First-principles data

Crystal & System & Method & Remark & Result \\
\hline
amorphous HfO2 with 6.7 OH per nm² & surface O atom (bonded to H and 3 Hf; 2.5 Å below the adsorbate-free surface's top heavy atom) beside intact adsorbed SiMe2Cl2, coverage 0.84 per nm² & r²SCAN ΔSCF on r²SCAN+rVV10 geometries & its lab check passed, but had no case like this; one small patch, and a learned potential made the glass; at best metastable, as a reacted form is lower; a bond of the surface opens & O 1s BE (vs. E_vac of the adsorbate-free surface, one-point calibration to experiment) 536.99 eV; O 1s binding energy shift relative to the substrate peak 2.64 eV; initial-state contribution to the O 1s core-level shift relative to the substrate peak 1.72 eV; final-state (screening) contribution to the O 1s binding energy shift from the substrate line 0.92 eV \\
OH-terminated m-ZrO₂(1̄11) (4.5 bridging OH nm⁻²) & surface O atom (bonded to H and Zr; accepting an H bond from O; 0.4 Å above the adsorbate-free surface's top heavy atom) beside intact adsorbed 1,3-dimethylimidazol-2-ylidene, at a coverage of 0.75/nm² & HSE06 ΔSCF on r²SCAN+rVV10 geometries & its lab check passed, but had no case like this; a bond of the surface opens & O 1s BE (vs. E_vac of the adsorbate-free surface, one-point calibration to experiment) 535.32 eV; O 1s binding energy shift relative to the substrate peak 0.69 eV \\